Task: estimate the r²SCAN+rVV10 result for the band of the O-H stretch of hydrogen-bonded OH bonded to Si (the higher in wavenumber of 2 such; one mode per cell) at the reacting site before the step (O)2Hf(NEtMe)2* + H2O → (O)2Hf(NEtMe)(OH)* + HNEtMe (earlier: Hf(NEtMe)4 binds at O-H and loses NEtMe as HNEtMe, then the grafted group loses NEtMe as HNEtMe to another O-H) on amorphous SiO2 with 4.1 OH/nm² (simulation cell of 1.5 nm²) (remark: such values missed their lab check in r2SCAN+rVV10; one small patch, and a learned potential made the glass).
Answer: harmonic vibrational frequency 3593 cm-1 and harmonic vibrational frequency upon H-to-D isotopic substitution 2621 cm-1

Q: What does r²SCAN give for the silicon–hydrogen complex (Si_Sb–H_i) in GaSb (charge 0, C3v symmetry, local vibrational mode: the 3rd highest of 4, 2-fold degenerate)?
A: The harmonic frequency is 356 cm-1, the harmonic vibrational frequency (64-site supercell, single k-point) is 359 cm-1 and the harmonic wavenumber for ²⁸Si → ³⁰Si isotopic substitution at the Si atom of the defect is 348 cm-1.

Task: estimate the rev-vdW-DF2 result for the band of the umbrella of CH3 bonded to Al (the lower in wavenumber of 2 such; one mode per cell) at the reacting site before the step AlMe2* → AlMe* + Me* (earlier: AlMe3 monomer dissociates at its bond to Me) on bare amorphous InGaZnO4 (1.2 nm² cell) (remark: such values missed their lab check in r2SCAN+rVV10; one small patch, and a learned potential made the glass).
Answer: harmonic vibrational frequency 1137 cm-1

Task: estimate the r²SCAN+rVV10 result for the band of the C-C stretch of CH bonded to two C and Ru (mixed with the C-C stretch of CH bonded to two C; the lower in wavenumber of 2 such; one mode per cell) at the reacting site before the step C5H5* + H* → CpH (earlier: CpH dissociates at a bond to H) on bare Ru(0001) (1.0 nm² cell) (remark: such values missed their lab check in r2SCAN+rVV10).
Answer: harmonic vibrational frequency 1012 cm-1 and harmonic vibrational frequency upon H-to-D isotopic substitution 968 cm-1

Task: estimate the r²SCAN result for the silicon–titanium complex (Si_Ga–Ti_Ga) in monoclinic Ga2O3 (charge +1, at a 4-fold site of Ga and a 6-fold site of Ga, Cs symmetry, local vibrational mode: the 4th highest of 4, mostly of atoms other than the defect's Si) (remark: its lab check passed, but had no case like this; may lie within the host's longitudinal optical band).
Answer: harmonic frequency 831 cm-1 and harmonic wavenumber for ²⁸Si → ³⁰Si isotopic substitution at the Si atom of the defect 830 cm-1

Task: estimate the PBEsol result for the band of the bend of OH bonded to two Al (the highest in wavenumber of 3 such; one mode per cell) at the reacting site before the step O-SiMe3* + Al2Me6 → O-Al2Me5* + SiMe4 (earlier: SiMe3(NMe2) binds at O-H and loses NMe2 as HNMe2) on hydroxylated α-Al2O3(0001) slab bearing 15.3 bridging OH per square nanometer of surface (simulation cell of 1.4 nm²) (remark: such values missed their lab check in r2SCAN+rVV10).
Answer: harmonic vibrational frequency 938 cm-1

Q: What does PBEsol give for the band of the symmetric Si-H stretch of SiH2 bonded to two Ge (one mode per cell) at the reacting site before the step SiH2* → Si* + H2(g) (bridging the two atoms of one dimer (Ge and Ge)) on otherwise H-covered Si(001)-2×1 whose top layer is Ge (simulation cell of 2.4 nm²)?
A: The harmonic vibrational frequency is 2119 cm-1.

Q: What does r²SCAN+rVV10 give for the band of the wag of NH2 bonded to Hf and Si (mixed with the skeletal bend at Si bonded to four N; the lower in wavenumber of 2 such; one mode per cell) at the reacting site before the step N-H* + N-Hf(NH2)3* → (N)2Hf(NH2)2* + NH3 (earlier: HfCl4 binds at N-H and loses Cl as HCl, then NH3 replaces the grafted group's Cl with NH2, releasing HCl (three times)) on β-Si3N4(0001) with 6.0 NH2 and 6.0 NH per nm² (1.5 nm² cell) (remark: such values missed their lab check in r2SCAN+rVV10; less sure, as it couples to atoms that were held)?
A: The harmonic vibrational frequency is 772 cm-1.

Task: estimate the PBEsol result for the band of the C-H stretch of CH bonded to two C and Ru (5 modes per cell) at the reacting site after the step O-H* + RuCp2 → O-Ru(C5H5)* + CpH on hydroxylated m-HfO2(-111) (2.3 terminal OH and 2.3 μ-OH per nm²) (simulation cell of 1.3 nm²) (remark: such values missed their lab check in r2SCAN+rVV10; the product may have lower forms).
Answer: intensity-weighted band center in the harmonic approximation 3119 cm-1

Task: estimate the HSE06 at r²SCAN's lattice result for the gallium–hydrogen complex (Ga_Al–H_i) in AlN (charge -1, Cs symmetry, local vibrational mode: the 3rd highest of 3).
Answer: harmonic frequency 1375 cm-1

Task: estimate the rev-vdW-DF2 result for the band of the skeletal bend at N bonded to two C and two Mo (mixed with the rock of CH3 bonded to N; symmetric Mo-N stretch of N bonded to two C and two Mo; one mode per cell) at the reacting site before the step NMe2* + H* → HNMe2 (earlier: HNMe2 dissociates at a bond to H) on Mo(110) (clean) (simulation cell of 1.1 nm²) (remark: such values missed their lab check in r2SCAN+rVV10).
Answer: harmonic vibrational frequency 503 cm-1

Q: What does PBEsol give for the band of the skeletal bend at Si bonded to three F and Ir (mixed with the Ir-Si stretch of Si bonded to three F and Ir; the higher in wavenumber of 2 such; one mode per cell) at the reacting site before the step F* + SiF3* → SiF4 (earlier: SiF4 dissociates at its bond to F) on Ir(111) (clean) (simulation cell of 1.0 nm²) (remark: such values missed their lab check in r2SCAN+rVV10)?
A: The harmonic vibrational frequency is 439 cm-1.

Q: What does PBEsol at r²SCAN's lattice give for Li on In's site in zinc-blende InP in F-43m (charge -2, Td symmetry, local vibrational mode: the 2nd highest of 3, mostly of atoms other than the defect's Li, in a phonon gap) (remark: its lab check passed, but had no case like this)?
A: The harmonic vibrational frequency (64-site supercell, single k-point) is 257 cm-1.

Q: What does PBEsol at r²SCAN's lattice give for N on C's site next to P on Si's site in 4H-SiC in P63mc (4H polytype, charge 0, Cs symmetry, local vibrational mode: the 2nd highest of 3, mostly of atoms other than the defect's P and N, in a phonon gap) (remark: its lab check passed, but had no case like this)?
A: The harmonic frequency is 690 cm-1.

Task: estimate the PBEsol at r²SCAN's lattice result for the fluorine–silicon complex (F_O–Si_La) in A-type La2O3 (charge 0, at a 4-fold site of O, C1 but nearly Cs symmetry, local vibrational mode: the 2nd highest of 2) (remark: its lab check passed, but had no case like this).
Answer: harmonic frequency 622 cm-1

Task: estimate the rev-vdW-DF2 result for the band of the in-plane vibration of H bonded to three Rh (the higher in wavenumber of 2 such; one mode per cell) at the reacting site before the step OMe* + H* → MeOH (earlier: MeOH dissociates at a bond to H) on Rh(111) (clean) (simulation cell of 1.0 nm²) (remark: such values missed their lab check in r2SCAN+rVV10).
Answer: harmonic vibrational frequency 807 cm-1

Task: estimate the rev-vdW-DF2 result for the band of the Mo-Cl stretch of Cl bonded to Mo (one mode per cell) at the reacting site before the step MoO2Cl* → MoO2* + Cl* (earlier: MoO2Cl2 dissociates at its bond to Cl) on bare buckled-dimer Ge(100)-p(2×2) surface (simulation cell of 1.3 nm²).
Answer: harmonic vibrational frequency 391 cm-1